First-principles data

With LC-ωPBE-D3(BJ)/SMD//B3LYP-D4, we obtain for the aqueous oxidation of the Si-Sn bond of SiH2(OH)-SnH3 (a cluster model of SiGeSn) by H2O2 (3 further explicit waters, etchant at 1 mol/L, an alternative to the lowest path found, multistep oxidation) (remark: this method missed its lab check) an effective activation Gibbs energy at 25 °C (maximum rise above the lowest preceding minimum, reactants included) of 110.3 kJ mol⁻¹.
With ωB97M-V/C-PCM//B3LYP-D4, we obtain for the breaking of the Si-N bond by HF2⁻(aq) in SiN_x modeled as the cluster SiF3-NHSi(NH2)3 (3 further explicit waters, etchant at 1 mol/L, associative path) (remark: this method missed its lab check; another path, with a much lower barrier, may be taken instead; ωB97M-V's Si-N barriers are far below those from measured etch rates) an effective activation Gibbs energy at 25 °C (maximum rise above the lowest preceding minimum, reactants included) of 48.6 kJ mol⁻¹ and a log10(k_Eyring/s⁻¹) per bond at 25 °C with 1 mol/L etchant of 4.3.
Calculations on cleavage of the Sc–O bond of Sc(OH)2(H2O)–OSi(OH)3, a molecular model of scandium silicate, by H2O2 in aqueous solution with retention of the O–O linkage (3 further explicit waters, etchant at 1 mol/L, an alternative to the lowest path found, a path on which the metal first binds the new group) with PBE0-D3(BJ)/SMD//B3LYP-D4 (remark: this method missed its lab check; rough, as a constrained structure stands in for a saddle; the metal has fewer neighbors than in many solids, so may react far more easily than its film; the metal may hold too few waters; ωB97M-V's barriers on metals are below measured ones; forms with a further bridge, which can be much lower, were left out) yield an effective activation Gibbs energy at 25 °C (maximum rise above the lowest preceding minimum, reactants included) of 49.4 kJ mol⁻¹.
Calculations on the cleavage of the Si–O bond by aqueous F⁻ in the Si(OSiH3)F2-OSiH3 cluster model of SiO2 (6 further explicit waters, etchant at 1 mol/L, associative path) with ωB97M-V/C-PCM//B3LYP-D4 (remark: this method missed its lab check) yield an effective activation Gibbs energy at 25 °C (maximum rise above the lowest preceding minimum, reactants included) of 46.7 kJ mol⁻¹ and a log10(k_Eyring/s⁻¹) per bond at 25 °C with 1 mol/L etchant of 4.6.
With r2SCAN-D4/SMD//B3LYP-D4, we obtain for the aqueous oxidation of the Si-Si bond of SiF-Si at a corner of a ten-atom cage cut from silicon and capped with H, as on a (111) face (a cluster model of silicon) by H2O2 with F⁻ (3 further explicit waters, etchant at 1 mol/L, its parts already together, multistep oxidation) (remark: this method missed its lab check) an effective activation Gibbs energy at 25 °C (maximum rise above the lowest preceding minimum, reactants included) of 60.8 kJ mol⁻¹ and a per-bond log10 TST rate (rate in s⁻¹) for 1 M preassociated etchant at T = 25 °C of 2.1.
With ωB97M-V/SMD//B3LYP-D4, we obtain for the aqueous oxidation of the Ge-Si bond of Ge(OH)F2-SiH3 (a cluster model of SiGe) by peracetic acid (3 further explicit waters, etchant at 1 mol/L, an alternative to the lowest path found, multistep oxidation) (remark: this method missed its lab check; rough, as a constrained structure stands in for a saddle; ωB97M-V's barriers for Ge and SiGe are far above those from measured etch rates) an effective activation Gibbs energy at 25 °C (maximum rise above the lowest preceding minimum, reactants included) of 68.0 kJ mol⁻¹.
With r2SCAN-D4/SMD//B3LYP-D4, we obtain for the aqueous oxidation of the Si-Si bond of Si(SiH3)2(OH)-SiH3 (a cluster model of silicon) by H2O2 (4 further explicit waters, etchant at 1 mol/L, multistep oxidation) (remark: this method missed its lab check) an effective activation Gibbs energy at 25 °C (maximum rise above the lowest preceding minimum, reactants included) of 63.2 kJ mol⁻¹ and a log10(k_Eyring/s⁻¹) per bond at 25 °C with 1 mol/L etchant of 1.7.
Calculations on oxidation by aqueous HO2⁻ of the Si–H bond in silicon modeled as a Si(SiH3)3–H cluster (4 further explicit waters, etchant at 1 mol/L, an alternative to the lowest path found, one-step oxidation) with LC-ωPBE-D3(BJ)/SMD//B3LYP-D4 (remark: this method missed its lab check) yield an effective activation Gibbs energy at 25 °C (maximum rise above the lowest preceding minimum, reactants included) of 124.5 kJ mol⁻¹.
With ωB97M-V/C-PCM//B3LYP-D4, we obtain for the aqueous cleavage of the Si-Ge bond of SiH3-GeH3 (a cluster model of SiGe) by water (helped by H3PO4) (3 further explicit waters, etchant at 1 mol/L, direct path with no adduct) (remark: this method missed its lab check; ωB97M-V's barriers for Ge and SiGe are far above those from measured etch rates) an effective activation Gibbs energy at 25 °C (maximum rise above the lowest preceding minimum, reactants included) of 127.9 kJ mol⁻¹ and a log10(k_Eyring/s⁻¹) per bond at 25 °C with 1 mol/L etchant of -9.6.
With PBE0-D3(BJ)/SMD//B3LYP-D4, we obtain for oxidative attack by H2O2 on the Si–H bond of SiH(OH)2-H in water (3 further explicit waters, etchant at 1 mol/L, one-step oxidation) (remark: this method missed its lab check) an effective activation Gibbs energy at 25 °C (maximum rise above the lowest preceding minimum, reactants included) of 108.7 kJ mol⁻¹ and a log10(k_Eyring/s⁻¹) per bond at 25 °C with 1 mol/L etchant of -6.3.
Calculations on the breaking of the Si-N bond by H2F3⁻(aq) in SiN_x modeled as the cluster Si(NHSiH3)(OH)2-NHSiH3 (3 further explicit waters, etchant at 1 mol/L, associative path) with PBE0-D3(BJ)/SMD//B3LYP-D4 (remark: this method missed its lab check; ωB97M-V's Si-N barriers are far below those from measured etch rates) yield an effective activation Gibbs energy at 25 °C (maximum rise above the lowest preceding minimum, reactants included) of 55.5 kJ mol⁻¹ and a log10(k_Eyring/s⁻¹) per bond at 25 °C with 1 mol/L etchant of 3.1.
With PBE0-D3(BJ)/SMD//B3LYP-D4, we obtain for the Si-Si cleavage reaction between F⁻(aq) and the Si(SiH3)(OH)2-SiH3 cluster model of silicon (2 further explicit waters, etchant at 1 mol/L, associative path) (remark: this method missed its lab check) an effective activation Gibbs energy at 25 °C (maximum rise above the lowest preceding minimum, reactants included) of 38.3 kJ mol⁻¹ and a log10(k_Eyring/s⁻¹) per bond at 25 °C with 1 mol/L etchant of 6.1.
Calculations on cleavage of Si(SiH3)2F-H at the Si-H bond by OH⁻ in the presence of N(CH3)4⁺ in aqueous solution, as a model of silicon (3 further explicit waters, etchant at 1 mol/L, its parts already together, associative path) with PBE0-D3(BJ)/SMD//B3LYP-D4 (remark: this method missed its lab check) yield an effective activation Gibbs energy at 25 °C (maximum rise above the lowest preceding minimum, reactants included) of 36.9 kJ mol⁻¹ and a per-bond log10 TST rate (rate in s⁻¹) for 1 M preassociated etchant at T = 25 °C of 6.3.
Calculations on the aqueous cleavage of the Si-Br bond of Si(SiH3)3-Br (a cluster model of silicon after a halogen's etch) by water (4 further explicit waters, in pure water, associative path) with ωB97M-V/SMD//B3LYP-D4 (remark: this method missed its lab check; rough, as its top isn't a saddle) yield an effective activation Gibbs energy at 25 °C (maximum rise above the lowest preceding minimum, reactants included) of 32.3 kJ mol⁻¹ and a common logarithm of the transition-state theory (TST) rate per bond per second in pure water at 25 °C of 7.1.
Calculations on the aqueous cleavage of the Sn-O bond of Sn(OH)3-OIn(OH)2(H2O) (a cluster model of an oxide of In, Ga, Zn or Sn, such as IGZO or ITO) by F⁻ (3 further explicit waters, etchant at 1 mol/L, a path on which the metal first binds the new group) with r2SCAN-D4/SMD//B3LYP-D4 (remark: this method missed its lab check; the metal has fewer neighbors than in many solids, so may react far more easily than its film; the metal may hold too few waters; ωB97M-V's barriers on metals are below measured ones; forms with a further bridge, which can be much lower, were left out) yield an effective activation Gibbs energy at 25 °C (maximum rise above the lowest preceding minimum, reactants included) of 54.4 kJ mol⁻¹ and a log10(k_Eyring/s⁻¹) per bond at 25 °C with 1 mol/L etchant of 3.3.
With ωB97M-V/C-PCM//B3LYP-D4, we obtain for Si–H oxidation in Si(SiH3)(SnH3)(OH)–H (SiGeSn cluster model) by H2O2(aq) (3 further explicit waters, etchant at 1 mol/L, one-step oxidation) (remark: this method missed its lab check; a lower path may exist) an effective activation Gibbs energy at 25 °C (maximum rise above the lowest preceding minimum, reactants included) of 141.1 kJ mol⁻¹ and a log10(k_Eyring/s⁻¹) per bond at 25 °C with 1 mol/L etchant of -11.9.